DFT results

compound & case & theory & remark & result \\
\hline
Ru(dmpd)2 adsorbed on Ru(0001) precovered with 7.5 NH per nm² & 1.59 nm² cell, dmpd: 2,4-dimethylpentadienyl & RPBE//rev-vdW-DF2 & the same calculation in rev-vdW-DF2 missed its lab check on clean surfaces; the layer has a lower arrangement that the search missed; it binds differently on the clean surface & change in adsorption energy relative to the clean surface (positive = weaker binding) 0.42 eV \\
silicon dangling bond with three silicon neighbors after oxygen addition, close to the interface of HfSiO₄ with Si(001) & interface 2 (lower Si(001) face in contact with HfSiO₄), 0.6 Å into the Si & hybrid DFT (HSE06) & one site in one model; a metastable level; a lower structure may be missing; the passivant also bonds to other atoms; the defect moves or rebonds away from this site; its rebonding leaves an atom further out short of a bond; this method missed its lab check & ε(+1/0) − E_VBM, Si 0.34 eV \\